Simulation summary

monoclinic AlC2TiV3Zn (Cm, #8) was studied in r²SCAN, where its mean distance from V to its 3 nearest neighbours equals 2.010 Å and its mean distance from Ti to its 3 nearest neighbours equals 2.085 Å.